Within PBEsol, RuCoRh in Pmm2 is found to have a volume of 12.5 A^3/atom.
PbFCl-type FNdSe was studied in r2SCAN, where its volume equals 19.3 A^3/atom.
Within HSE06, LaO6RuSb in P312 is found to have a volume of 13.7 A^3/atom.
MgPtIn in I4mm was studied in r2SCAN, where its volume equals 17.9 A^3/atom.